DFT results

Zn₈Rh (space group I4/mmm), (100) slab, 8.2 Å thick layer by r²SCAN → E_surf 1.06 J m-2
CrGeO4 (space group I41md), (110) surface, 4.4 Å film by PBEsol → E_surf 1.12 J m-2
α-tungstia (space group P4/ncc), Te substitutional on W, 1 in every 8 substituted by PBEsol → cell length a 5.275 Å, length of lattice vector c 7.691 Å, ⟨d⟩ from the doped site to its 5 NNs 1.905 Å, change in average atomic volume -1.299 %
La2RhAl4Ge2 (space group C2/m), neutral La-on-Al antisite, 36-atom cell by HSE06 → density of electronic states g(E) within roughly 0.4 eV on either side of the Fermi level 0.322 states/eV per atom
Rh₄YGe₂ (space group P4₂/mnm) by r2SCAN+SOC (remark: doubtful: it includes the strain energy of another functional's geometry) → ΔEf -0.75 eV per atom
barium monosilicide (space group Pnma), neutral Ba monovacancy, supercell size: 32 atoms, chemical potential limit: Si-rich by r2SCAN-L (remark: doubtful: it includes the strain energy of another functional's geometry) → E_form 0.96 eV
Mo₃NbTi₂N₆ (space group R3), B substitutional on N (site 1 of 2), 1 in every 24 substituted by PET-OMat-S (machine-learned potential) → ΔE_sub 2.05 eV
Mo₅Ta₄ (space group I4/mmm) by PBEsol → calculated band gap Eg 0.00 eV
Bi₂AuSr (space group P4/nmm) by PBEsol → density of electronic states g(E) within roughly 0.2 eV on either side of the Fermi level 0.526 states/eV per atom
enargite-type copper(I) tetrathiophosphate, Pd substitutional on Cu (site 1 of 2), 1 in every 12 substituted by r²SCAN → cell length a 7.321 Å, b lattice parameter 6.237 Å, length of lattice vector c 6.068 Å, ⟨d⟩ from the doped site to its 4 NNs 2.402 Å, change in average atomic volume 1.029 %
ZrV2O7 (space group Pa-3), Pt substituting for Zr, 1 in 4 by r²SCAN → cell length a 8.822 Å, ⟨d⟩ from the doped site to its 6 NNs 1.957 Å, change in average atomic volume -3.066 %
ZrTiFe2 (space group P4/mmm), (110) surface, 8.5 Å film by r²SCAN → work function Φ 4.21 eV
Ga2TeSe (space group P-1), Cd substituting for Ga (site 3 of 4), 1 in 16 by vdW-DF-cx → calculated HOMO-LUMO energy gap ΔEHL 0.000 eV
NbSiC₂ (space group Pmn2₁), (100) slab, 6.3 Å thick layer by PBEsol → electron affinity (EA) 4.24 eV
SnMgSr (space group Pnma), (100) slab, 16.2 Å thick layer by r²SCAN → E_surf 1.03 J m-2
RuNbP (space group Pnma), (001) slab, 10.7 Å thick layer by r2SCAN+D3(BJ)-ATM → work function Φ 3.95 eV